Compound	Symmetry	Functional	Remark	Maximum zone-center phonon frequency (no LO-TO splitting) [cm^-1]
In5AlAs3P3	P3m1	GGA-PBEsol	without LO-TO splitting	370
SrSn2S3	P-3m1	PET-MAD-S 1.6 (machine-learned potential)	without LO-TO splitting	252